First-principles data

Task: estimate the r2SCAN+D4 result for a (20-1)-oriented Bi2AsS2 surface (C2/m, monoclinic).
Answer: surface energy γ 0.29 J/m²